Simulation summary

one cadmium atom on an unsupported 1T-HfS2 monolayer with two sulfur vacancies, one on each side, at the closest possible distance, as-landed position, N_sheet = 46 with PBC
functional: r2SCAN+rVV10
remark: the spin state depends on the k-mesh
highest filled level relative to the vacuum (on the atom's side): -4.78 eV
lowest empty level relative to the vacuum (on the atom's side): -4.63 eV